Compound  System  Method  Remark  Result
amorphous SiO<sub>2</sub> film surface with an areal OH density of 4.1/nm²  reaction O-H* + HfI4 → O-HfI3* + HI at a full inhibitor layer of bis(dimethylamino)dimethylsilane (bound by SiMe2(NMe2)2 + H* → SiC4H12N* + C2H7N; 2.1 per nm²), less one molecule per cell,, lateral cell area: 1.45 nm²  rev-vdW-DF2//r²SCAN+rVV10  not checked against measurements; one patch of a glass that a learned potential made; the reference layer relaxed to a lower form; the slab has a lower form  final-state energy with products adsorbed, relative to reactants at infinite separation -0.22 eV
loss of one F atom from adsorbed NbF<sub>5</sub> to the surface, forming NbF<sub>4</sub>* and F*, on Si-terminated NbSi<sub>2</sub>(10-12)  -  r²SCAN+rVV10//rev-vdW-DF2  this method puts whole depositions too far uphill  reaction energy for separately adsorbed reactants and products -0.67 eV
bare molybdenum(110)  reaction HfCl4 → HfCl3* + Cl* at a full inhibitor layer of pyridine (bound by pyridine → C5H4N* + ½ H2; 4.6 per nm²), lateral cell area: 1.54 nm²  optB88-vdW//r²SCAN+rVV10  not checked against measurements; other bonds change too  final-state energy with products adsorbed, relative to reactants at infinite separation -0.15 eV
reaction Cu(CH3N(CH3)CH2CH(CH2)O)(dmap)* → Cu(dmap)* + CH3N(CH3)CH2CH(CH2)O* on Al-terminated θ-CuAl2(001)  dmap: 1-dimethylamino-2-propoxide  rev-vdW-DF2  this method puts whole depositions too far uphill; a bond is so stretched that an adsorbate may be little more than its pieces; the surface itself rearranges  reaction energy for separately adsorbed reactants and products -1.34 eV
reaction Ru(C6H6)(tmm)* → Ru(C6H6)* + tmm* on Ru(0001)  tmm: trimethylenemethane  rev-vdW-DF2  this method puts whole depositions too far uphill  reaction energy for separately adsorbed reactants and products -2.74 eV
MoO(OH)* → MoO<sub>2</sub>* + H* on the Si-terminated (10-11) surface of hexagonal MoSi<sub>2</sub>  -  RPBE//rev-vdW-DF2  this method puts whole depositions too far uphill  reaction energy for separately adsorbed reactants and products -0.32 eV
fluorinated monoclinic ZrO2(-111), with 18.0 F per nm²  etch step *ZrF4 + HF(g) → *ZrF4-F + H (on 1 O) (HF splitting its H-F bond), at a site with one Zr that starts bonded to O at 1.97, O at 1.99, O at 2.24, F at 2.02, F at 2.07, F at 2.16 and F at 2.36 Å, 1.33 nm² cell  HSE06-D3(BJ)//r²SCAN+rVV10  not checked against measurements; the product is barely a minimum; the surface is metastable, as it has a lower form  reaction energy from separated reactants to product 0.53 eV
Si<sub>0.75</sub>Ge<sub>0.25</sub>(001)-(2×1) at the Si in-plane lattice parameter (ε = −1.0%), otherwise clean  reaction H* + H* → H2(g) (recombinative desorption) at neighbouring atoms of two dimers in one row (Ge-H and Ge-H), 2.36 nm² slab cell  r²SCAN+rVV10  not checked against measurements; one random arrangement of the alloy  reaction energy including product desorption 1.02 eV; reaction energy ΔE before by-product desorption, products adsorbed 0.94 eV; energy cost of desorbing the gaseous product from the surface 0.07 eV
otherwise H-covered Si(110)  reaction Br* + H* → HBr(g) (recombinative desorption) at two bonded surface atoms (Si-Br and Si-H), 1.25 nm² cell  rev-vdW-DF2//r²SCAN+rVV10  not checked against measurements  reaction energy including product desorption 2.90 eV; reaction energy ΔE before by-product desorption, products adsorbed 2.56 eV; energy cost of desorbing the gaseous product from the surface 0.35 eV
SiH<sub>2</sub>N(CH<sub>3</sub>)<sub>2</sub>_ads → N(CH<sub>3</sub>)<sub>2</sub>_ads + SiH<sub>2</sub>_ads step on the Ru/Si-terminated surface of CsCl-type RuSi(110)  -  r²SCAN+rVV10//rev-vdW-DF2  not checked against measurements  reaction energy for separately adsorbed reactants and products 1.12 eV
bare tungsten(110)  reaction [C4H7O]* + HfI4 → I* + [C4H7O]HfI3* at a full inhibitor layer of butanal (bound by butanal → C4H7O* + ½ H2; 4.0 per nm²), lateral cell area: 1.48 nm²  rev-vdW-DF2//r²SCAN+rVV10  not checked against measurements; a product has no bond to the surface, and might desorb  final-state energy with products adsorbed, relative to reactants at infinite separation -0.65 eV
loss of one Br atom from adsorbed AlBr<sub>3</sub> to the surface, forming AlBr<sub>2</sub>* and Br*, on Al-terminated Al<sub>3</sub>Ta(110)  -  RPBE//rev-vdW-DF2  this method puts whole depositions too far uphill  reaction energy for separately adsorbed reactants and products 0.22 eV
a-Si<sub>3</sub>N<sub>4</sub> with 4.3 NH<sub>2</sub>/nm² and 4.3 NH/nm²  reaction NH2* + benzotriazole → C6H4N3* + NH3, lateral cell area: 1.16 nm²  ωB97M-V//r²SCAN+rVV10  not checked against measurements; its edge-sharing tetrahedra may be unusually reactive; one patch of a glass that a learned potential made; the slab has a lower form  final-state energy with products adsorbed, relative to reactants at infinite separation -0.71 eV; energy of the separated products relative to the separated reactants -0.19 eV; reaction energy for desorption of the gaseous product 0.52 eV
the reaction CHCHCO* + O* → CCHCO* + OH* on Rh(111)  -  rev-vdW-DF2  not checked against measurements  reaction energy for separately adsorbed reactants and products 0.24 eV
CHCHCHCHCC* → CCHCHCHCC* + H* on the Mo/N-terminated β-Mo<sub>2</sub>N(001) surface  -  r²SCAN+rVV10//rev-vdW-DF2  not checked against measurements  reaction energy for separately adsorbed reactants and products -0.08 eV
TiO<sub>2</sub>(110) (rutile, chlorinated, terminal Cl: 2.6 nm⁻², bridging Cl: 2.6 nm⁻²)  etch step *TiCl2 + HCl(g) → *TiCl2-Cl + H (on 1 O) (HCl splitting its H-Cl bond), initial bond lengths of one Ti at the site: Ti–O 1.83, 1.84, 1.96, 2.01 Å and Ti–Cl 2.47, 2.50 Å, 1.15 nm² cell  HSE06-D3(BJ)//r²SCAN+rVV10  not checked against measurements; includes the strain of a crowded layer; other bonds change too; sensitive to the slab's thickness; the product isn't quite the equation's  reaction energy from the separated reactants to the product -0.34 eV
surface reaction AlH(CH<sub>3</sub>)<sub>2</sub>F(ads) + TiF<sub>3</sub>(ads) → Ti(CH<sub>3</sub>)F<sub>3</sub>(ads) + AlH(CH<sub>3</sub>)F(ads) on Al-terminated Al<sub>3</sub>Ti(110)  -  r²SCAN+rVV10//rev-vdW-DF2  this method puts whole depositions too far uphill; may include the slab's own magnetism  reaction energy for separately adsorbed reactants and products -0.71 eV
surface reaction RuHCl3* + H* → RuCl3* + H2* on the Al-terminated RuAl(100) surface  -  optB88-vdW//rev-vdW-DF2  this method puts whole depositions too far uphill; a bond is so stretched that an adsorbate may be little more than its pieces  reaction energy for separately adsorbed reactants and products 1.15 eV
4H-SiC(11-20) with all other sites capped by H  reaction C2H4(g) → C2H4* (addition to dangling bonds; one C atom bonds to the bare site) at a bare Si atom, neighbouring C atom carrying H, lateral cell area 1.07 nm²  HSE06-D3(BJ)//r²SCAN+rVV10  not checked against measurements  reaction energy relative to the separated reactants -1.17 eV
Ir(CH<sub>2</sub>CHCH<sub>2</sub>)(CO)* → Ir(CH<sub>2</sub>CHCH<sub>2</sub>)* + CO* on Ir(211)  -  rev-vdW-DF2  this method puts whole depositions too far uphill  reaction energy for separately adsorbed reactants and products -0.23 eV
conversion of adsorbed CHCHCHCHCH and adsorbed oxygen into adsorbed CHCHCHCHC and adsorbed OH on Co(0001)  -  rev-vdW-DF2  not checked against measurements  reaction energy for separately adsorbed reactants and products 0.13 eV
amorphous Al2O3 with 7.2 OH per nm²  reaction [C5H7O2]* + Mo(cht)(CO)3 → [C5H7O2]Mo(cht)(CO)2* + CO (Mo(cht)(CO)3 = tricarbonyl(cycloheptatriene)molybdenum) at a full inhibitor layer of acetylacetone (enol) (bound by Hacac + OH* → C5H7O2* + H2O; 3.6 per nm²), less one molecule per cell,, 1.11 nm² cell  optB88-vdW//r²SCAN+rVV10  not checked against measurements; one patch of a glass that a learned potential made; the slab has a lower form  final-state energy with products adsorbed, relative to reactants at infinite separation 0.24 eV; energy of the separated products relative to the separated reactants 0.63 eV
the reaction Co(tmeda)Cl2* + AlI2* → Co(tmeda)Cl* + AlClI2* on Al/Co-terminated CoAl(110)  tmeda: tetramethylethylenediamine  optB88-vdW//rev-vdW-DF2  this method puts whole depositions too far uphill; a bond is so stretched that an adsorbate may be little more than its pieces; an adsorbate has partly split  reaction energy for separately adsorbed reactants and products -1.09 eV
the reaction cyclo[CCHCHCHCHCH]* → CHCHCHCHCCH* on N/Ti-terminated TiN(100)  -  rev-vdW-DF2  not checked against measurements  reaction energy for separately adsorbed reactants and products 2.03 eV